Computed values

a-SiO<sub>2</sub> (4.1 OH/nm²), bis(cyclopentadienyl)ruthenium adsorbed on a full inhibitor layer of acetic acid (bound by AcOH + OH* → C2H3O2* + H2O; 3.4 per nm²), surface cell area 1.45 nm² | ωB97M-V//r2SCAN+rVV10 (remark: not checked against measurements; one patch of a glass that a learned potential made; the slab has a lower form) | molecular adsorption energy (negative if bound) -0.75 eV
low-density amorphous InGaZnO<sub>4</sub> (5.24 g/cm³), O atom (bonded to 1 In, 1 Ga and 1 Zn at 1.83 to 2.05 Å) (the higher in coupling of 2 such), undefected host, quenched structure no. 7 | r2SCAN with semicore states (remark: such values missed their lab check; a learned potential made the glass) | quadrupole coupling C_Q of ¹⁷O 4.78 MHz